DFT results

| Formula | Functional | Remark | Result |
|---|---|---|---|
| amorphous Ba23Te77 oxide | r2SCAN+rVV10 | a learned potential made the glass | volumetric mass density 5.433 g/cm3; Young's modulus 35.8 GPa; average cation CN 4.85; mean bond length ⟨d⟩ 2.279 angstrom; energy of formation -1.53 eV/atom |
| Zr₀.₄₇Al₀.₃₁Hf₀.₁₁Y₀.₁₁OxNy glass (N/(N+O) = 0.45) | r2SCAN+rVV10 | a learned potential made the glass | volumetric mass density 5.495 g/cm3; Young's modulus 162 GPa; average cation CN 5.43; mean bond length ⟨d⟩ 2.105 angstrom; energy of formation -2.62 eV/atom |
| Al₀.₅₇Hf₀.₄₃OxNy glass (N/(N+O) = 0.23) | r2SCAN+rVV10 | a learned potential made the glass | volumetric mass density 6.383 g/cm3; Young's modulus 149 GPa; average cation CN 5.02; mean bond length ⟨d⟩ 1.972 angstrom; energy of formation -2.93 eV/atom |
| Ta₀.₆₂Hf₀.₃₈O₂.₃₁ glass | r2SCAN+rVV10 | a learned potential made the glass | volumetric mass density 8.111 g/cm3; Young's modulus 105 GPa; average cation CN 5.91; mean bond length ⟨d⟩ 2.020 angstrom; energy of formation -3.25 eV/atom |
| glassy Co₈₀Mo₈Y₁₂ | r2SCAN meta-GGA | a learned potential made the glass | volumetric mass density 8.082 g/cm3; mean coordination number 12.2; mean bond length ⟨d⟩ 2.662 angstrom; energy of formation 0.103 eV/atom |
| glassy Co₆₂P₁₈Zr₂₀ | r2SCAN meta-GGA | a learned potential made the glass | volumetric mass density 7.669 g/cm3; mean coordination number 11.9; mean bond length ⟨d⟩ 2.637 angstrom; energy of formation -0.353 eV/atom |
| Zn₀.₄₄Si₀.₂₉In₀.₂₇O₁.₄₂₅ glass | r2SCAN+rVV10 | a learned potential made the glass | volumetric mass density 4.997 g/cm3; Young's modulus 94.9 GPa; average cation CN 4.56; mean bond length ⟨d⟩ 1.954 angstrom; energy of formation -2.12 eV/atom |
| amorphous Co59B24Ni17 | r2SCAN meta-GGA | a learned potential made the glass | volumetric mass density 8.261 g/cm3; mean coordination number 12.1; mean bond length ⟨d⟩ 2.376 angstrom; energy of formation 0.0128 eV/atom |